Computed values

crystal; symmetry; system; method; remark; E_rel (reference: R-3m ordering, 40% unlike pairs) [meV/atom]
rhombohedral Bi2 S4 Sr1; R3m, rhombohedral; R3m site ordering, fraction of unlike pairs = 10%; HSE06+D3(BJ); doubtful: it includes the strain energy of another functional's geometry; 127.2
rhombohedral In2 Se4 Sn1; R3m, rhombohedral; R3m site ordering, fraction of unlike pairs = 30%; PET-MAD-S 1.6 (machine-learned potential); doubtful: it includes the strain energy of another functional's geometry; 5.268
rhombohedral Sb2 Si1 Te4; R-3m, rhombohedral; R-3m site ordering, fraction of unlike pairs = 20%; SCAN+rVV10; doubtful: it includes the strain energy of another functional's geometry; 13.71